First-principles data

Calculations on Mg2H3F (Imma) with PBE yield an enthalpy of formation of -1.00 eV per atom.
Calculations on TiGe (P63/mmc) with LDA yield an enthalpy of formation of -0.17 eV per atom.
With LAK, we obtain for MgZnO2 (R3m) an enthalpy of formation of -2.36 eV per atom.
Calculations on ZrMoN2 (P-6m2) with LDA yield an enthalpy of formation of -1.30 eV per atom.
With LDA, we obtain for TiSiC2 (P3m1) (remark: doubtful: it includes the strain energy of another functional's geometry) an enthalpy of formation of -0.08 eV per atom.
With LDA, we obtain for titanium diantimonide (I4/mcm) an enthalpy of formation of -0.48 eV per atom.
Calculations on yttrium nickel borocarbide (I4/mmm) with PBE yield an enthalpy of formation of -0.55 eV per atom.
With LDA, we obtain for IrCu (P4/mmm) an enthalpy of formation of 0.30 eV per atom.
With PBEsol, we obtain for B32 LiZn an enthalpy of formation of -0.20 eV per atom.
Calculations on NbWC (Pmn21) with PET-OMAD-S (machine-learned potential) yield an enthalpy of formation of -0.35 eV per atom.
With PBEsol, we obtain for TiRu2Al (P4/mmm) an enthalpy of formation of -0.74 eV per atom.
In the lab, SrO (Fm-3m) shows a formation enthalpy of -590.4 kJ/mol (298 K). With PBEsol, we obtain for rock-salt strontium oxide (Fm-3m) an enthalpy of formation of -2.83 eV per atom.
With PBEsol, we obtain for NbZrRuC (P-6m2) an enthalpy of formation of -0.43 eV per atom.
With r²SCAN, we obtain for TaWMoN3 (P3m1) an enthalpy of formation of -0.61 eV per atom.
With RPBE, we obtain for ordered Cd0.5Hg0.5Se (P3m1) an enthalpy of formation of -0.53 eV per atom.
Calculations on CdHgS2 (P-4m2) with r²SCAN (remark: doubtful: it includes the strain energy of another functional's geometry) yield an enthalpy of formation of -0.49 eV per atom.
Calculations on Hf2MoNbN4 (I-4m2) with r2SCAN+rVV10+SOC (remark: doubtful: it includes the strain energy of another functional's geometry) yield an enthalpy of formation of -1.36 eV per atom.
Calculations on AlBNSb (R3m) with SCAN (remark: doubtful: it includes the strain energy of another functional's geometry) yield an enthalpy of formation of -0.26 eV per atom.
Calculations on double perovskite cesium sodium bismuth chloride with r²SCAN yield an enthalpy of formation of -1.86 eV per atom.
Calculations on CdMg2N2 (P-3m1) with PET-OMat-S (machine-learned potential) yield an enthalpy of formation of -0.27 eV per atom.
With MACE-MPA-0 (machine-learned potential), we obtain for GaInN2 (R-3m) an enthalpy of formation of 0.15 eV per atom.
Calculations on ZrTiC (R3m) with r²SCAN yield an enthalpy of formation of -0.74 eV per atom.
Calculations on Fe3Ag (Pm-3m) with PBEsol yield an enthalpy of formation of 0.35 eV per atom.
With vdW-DF2, we obtain for Mo3Ag (Pm-3m) an enthalpy of formation of 0.45 eV per atom.